Computed values

Within r2SCAN+rVV10, C12H16O3 (space group P21) is found to have a volume of 8.2 Å³/atom.